{"compound": "Sn4CdS5", "space_group": "I-4m2", "method": "SevenNet-0 (machine-learned potential)", "formation energy [eV per atom]": -0.30}
{"compound": "cubic Ti6Ni7Ga16", "space_group": "Fm-3m, No. 225", "system": "at 4.5 GPa", "method": "PET-OMat-S (machine-learned potential)", "volume [Å³ per atom]": 13.9}
{"compound": "monoclinic TiNi3GeSi3", "space_group": "Pm, No. 6", "system": "+3% biaxial strain in the (001) plane", "method": "PET-OMat-S (machine-learned potential)", "remark": "doubtful: it relaxed to a cell whose proportions differ from the given one's by over 8%", "energy relative to the unstrained cell [meV/atom]": 7.433, "mean in-plane stress, positive in tension [GPa]": 2.598}
{"compound": "orthorhombic BaPbZr2O6", "space_group": "Pmm2, No. 25", "system": "+1.6% uniaxial strain along [001]", "method": "LAK", "calculated band gap [eV]": 4.13}